amorphous mixed oxide of indium, gallium and zinc in the atomic proportions 1:2:1, Ga atom (bonded to 4 O; 4.00 Å from the defect) at an O vacancy holding two H (charge +2; as one H on metal and a hydroxyl; the missing O was bonded to 1 Ga and 3 Zn; nearest metals Zn at 1.8 Å, Zn at 1.9 Å, Zn at 2.1 Å, Ga at 2.4 Å and In at 3.4 Å) by r²SCAN (remark: such values missed their lab check; a learned potential made the glass) -> ⁷¹Ga NMR quadrupolar coupling parameter C_Q 10.8 MHz, electric-field-gradient (EFG) asymmetry η 0.63